formula, symmetry, system, theory, remark, result
GaMo2Ta, P4/mmm, -, DFT-PBEsol, -, lowest zone-center optical phonon frequency (negative if imaginary) 144.0 cm-1; phonon-limited basal-plane resistivity at 300 K 43.37 μΩ cm; phonon contribution to the c-axis resistivity at 300 K 15.17 μΩ cm; electron-phonon interaction constant lambda 0.446; electron mean free path λ (300 K) 4.788 nm
AlAs3GaIn2P, Cm, -1% isotropic strain within the (001) plane, rev-vdW-DF2, -, calculated band-gap energy 0.39 eV
Hf2InW, P4/mmm, -, rSCAN, -, V/N 19.8 Å³ per atom
Cu3Mg4Rh, P4/mmm, -, r2SCAN+SOC, -, V/N 15.0 Å³ per atom
vanadium disulfide, R-3m, same cell size and shape as NbS2, r2SCAN+rVV10, -, lowest zone-center optical phonon frequency (negative if imaginary) -59.76 cm-1
Cl2CuNNa4, Immm, -, PET-OMat-S (machine-learned potential), -, B_0 30 GPa
Ca2HgNSb, P4/mmm, -, vdW-DF3-opt2, without LO-TO splitting, highest phonon wavenumber at q = 0 (without LO–TO splitting) 403 cm-1
Se2TeZn3, P3m1, -, PET-OMat-S (machine-learned potential), without LO-TO splitting, highest phonon wavenumber at q = 0 (without LO–TO splitting) 215 cm-1